{"compound": "orthorhombic MnCoGe", "space_group": "Ima2, No. 46", "method": "r²SCAN", "volume dependence of the magnetic moment, ∂ln m/∂ln V": 0.61, "bulk modulus of elasticity [GPa]": 145}
{"compound": "Ga4SiSe7", "space_group": "Pc", "method": "r2SCAN+rVV10", "formation enthalpy [eV atom⁻¹]": -0.6}
{"compound": "monoclinic Rb3DyTm2Te6", "space_group": "C2/m, No. 12", "method": "r2SCAN+rVV10", "remark": "4f levels left out", "energy above the convex hull [meV atom⁻¹]": 0.0, "volumetric mass density [g/cc]": 5.84}
{"compound": "TiIrPt2", "space_group": "P4/mmm", "method": "r²SCAN", "density of states at the Fermi energy [per eV per atom]": 0.58}